When gaseous Si(O)MeCl⁺ (doublet, cation of: chloro(methyl)oxosilicon) is calculated with ωB97X-D3(BJ), the Si Hirshfeld charge is 0.74 e, the O Hirshfeld charge is -0.06 e, the total Hirshfeld charge of the methyl group is 0.19 e, the Cl Hirshfeld charge is 0.13 e, the Hirshfeld spin on Si is 0.05 and the Hirshfeld spin on O is 0.89.

We ran HSE06 on r2SCAN geometries on an O atom (bonded to 2 Ga and 1 Zn; 2.98 Å from the defect) at an O vacancy (charge 0; the missing O was bonded to 1 Ga and 2 Zn; nearest metals Ga at 1.4 Å, Zn at 1.6 Å, Zn at 2.2 Å, Ga at 3.1 Å and Ga at 3.5 Å) in amorphous Ga-Zn oxide (Ga:Zn = 1:1) (remark: such values missed their lab check; a learned potential made the glass) and found that its ¹⁷O C_Q is 4.86 MHz.

We ran rev-vdW-DF2 on CoCp(CO)2 adsorbed on Co/Si-terminated CoSi(100) precovered with 20.5 Co per nm² (surface cell area 1.56 nm²) (remark: this method missed its lab check on clean surfaces; a pose with a barely broken bond is lower; an adsorbed state may be short-lived; it may split as it lands; it binds differently on the clean surface) and found that its weakening of adsorption relative to the clean surface (positive if weaker) is -1.10 eV.

We ran ωB97M-V//ωB97X-D3(BJ) on gaseous Au(PMe3) (name: (trimethylphosphine)gold) and found that its Au(6s) character of the attached electron's orbital after anion fragmentation is 96 % and its square root of the mean-square radius of the fragmented anion's excess-electron orbital is 2.1 Å.

We ran transition-state theory on rev-vdW-DF2//r2SCAN+rVV10 on the reaction Si(nPr)(OMe)3 → C6H15O3Si* + H* (by C-H scission; Si(nPr)(OMe)3 = trimethoxy(propyl)silane) on clean copper (111) surface (1.48 nm² slab cell, gas phase at 10 Pa) (remark: this method missed its lab check on sticking probabilities; with estimated vibrations) and found that its Arrhenius E_a of the reaction from the adsorbed state at 250 °C is 1.29 eV, its log10 k_fwd (k_fwd in s⁻¹, adsorbed reactant) at 250 °C is -0.2, its log10 of the back-reaction rate constant in s⁻¹ at 250 °C is 7.0 and its log10 of the reaction probability per surface collision at 250 °C is -11.1.

When one impact of a neutral 14.3 eV Xe atom on clean (111) surface of platinum (45° off normal, 0 K slab, initial line of flight 1.53 and 1.54 Å from two Pt atoms of the top layer, depth z positive into the slab from the outermost host atom) is calculated with r2SCAN molecular dynamics (remark: one trajectory, not a mean), the E_kin,slab(t = 86.7 fs) is 1.00 eV, the E_kin,slab(t = 90.3 fs) is 1.57 eV, the E_kin,slab(t = 128.8 fs) is 2.80 eV, the E_kin,slab(t = 184.9 fs) is 2.13 eV, the E_kin,slab(t = 239.8 fs) is 1.66 eV and the E_kin,slab(t = 276.5 fs) is 2.00 eV.

When Ru(cyclo[C(CH(CH3)2)CHCHC(CH2)CHCH]) adsorbed on Ru(0001) is calculated with r2SCAN+rVV10//rev-vdW-DF2 (remark: the same calculation in rev-vdW-DF2 missed its lab check), the ΔE_f (vs. Ru(s), CH4(g), H2(g)) is 8.47 eV.

We ran rev-vdW-DF2 on an ordered monolayer of the phosphonic acid C6H7O3P (R-PO(OH)2 → RPO3H* + ½ H2, R = phenyl) on bare W(110) substrate (remark: this kind of calculation missed its lab check) and found that its packing density with the lowest energy per molecule among 3.54, 4.04 and 4.72 is 4.72 molecules/nm².

We ran HSE06 ΔSCF on r2SCAN geometries on H_i–C_Si in low quartz (SiO2) (charge -1, atom: O with 1 Si at 1.55 Å, 1.7 Å from the defect) (remark: such values missed their lab check) and found that its O 1s binding energy shift with respect to the pristine bulk is -4.63 eV.

When an isolated system of one neutral aluminum atom and one neutral vanadium atom (lowest electronic state found, unrestricted calculation) is calculated with scalar-relativistic ωB97M-V (remark: unlike r2SCAN's), the number of spin-up minus spin-down electrons with the atoms 0.8 Å apart is 2 and the number of spin-up minus spin-down electrons with the atoms 2.2 Å apart is 4.

When H_i–Zn_Ga in InGaZnO4 (P2/m, no. 10) (Ga and Zn ordered in rows, charge +1, spin 1/2, about C1 symmetry, nucleus: Ga with 5 O at 1.85 to 2.14 Å, 1.94 Å from the atom with the most spin) is calculated with DD-PBE0 on HSE06 geometries, the e²qQ/h for ⁶⁹Ga is 18.1 MHz and the net spin within the atom's Voronoi cell is -0.010 electrons.

When one added water molecule (whole or as two hydroxyls) in amorphous In-Ga oxide (In:Ga = 1:1) (at a site beside a void where it rests at charge 0 as two hydroxyls, with O bonded to In at 2.12 Å, In at 2.17 Å, and O bonded to Ga at 1.99 Å, Ga at 2.09 Å, In at 2.27 Å, Fermi level at the conduction band minimum, against water vapour) is calculated with DD-PBE0 (remark: a learned potential made the glass; not checked against measurements, and a related check on crystals missed; without dispersion; one site in one model; includes a lasting rearrangement of the glass), the defect formation energy E^f[X^q] for q = 0 is -0.56 eV.